compound  system  method  remark  reaction energy per added molecule (on going from 3.16 to 3.94 per nm², negative if favourable) [eV]  reaction energy per added molecule (on going from 3.94 to 4.51 per nm², negative if favourable) [eV]
bare Cu(100)  ordered monolayer of the thiol C12H23F3S (R-SH → RS* + ½ H2, R = 12,12,12-trifluorododecyl)  optB88-vdW on rev-vdW-DF2 geometries  not checked against measurements; without the metal adatoms that real thiolates bind; a small difference, which magnifies errors  -3.1  -2.4